First-principles data

| Formula | Space group | Method | Remark | Formation energy [eV/atom] |
|---|---|---|---|---|
| ScTe₃ | Cmcm | r²SCAN+D3(BJ) | - | -0.83 |
| Mg₂Ga₂O₅ | P6₃/mmc | MACE-MPA-0 (machine-learned potential) | - | -2.31 |
| CdHg₂S₃ | Cc | LDA | - | -0.42 |
| Hf₂NbNi₄Ge₄ | Immm | SOGGA11 | doubtful: it includes the strain energy of another functional's geometry | -0.61 |
| NiAgBr₆ | C2/m | HSE06+D3(BJ) | doubtful: it includes the strain energy of another functional's geometry | -0.35 |
| LuCuMgAs2 | P3m1 | r²SCAN | - | -0.93 |
| Lu4ScTl5 | P4/mmm | MS-B86bl | doubtful: it includes the strain energy of another functional's geometry | -0.35 |
| Ag₂BiF₈ | C2/m | OFR2 | doubtful: it includes the strain energy of another functional's geometry | -1.50 |
| Li₂NbVSe₄ | P-6m2 | HSE06 | doubtful: it includes the strain energy of another functional's geometry | -1.15 |
| Ta2Au2C | R-3m | LDA | doubtful: it includes the strain energy of another functional's geometry | -0.37 |
| TaTiCo₆ | Pmm2 | PBEsol | - | -0.21 |
| La2Rh4PdAs3 | P-4m2 | HSE06 | doubtful: it includes the strain energy of another functional's geometry | -1.08 |
| Zr3Si5C8 | P3m1 | r²SCAN | - | -0.14 |
| B₅N₂P₂Sb | R3m | HSE06 | doubtful: it includes the strain energy of another functional's geometry | 0.17 |
| CsRbCa2Bi2 | P4mm | HSE06 | doubtful: it includes the strain energy of another functional's geometry | -0.82 |
| Ir₂PtNi | Cmcm | vdW-DF2 | doubtful: it includes the strain energy of another functional's geometry | 0.23 |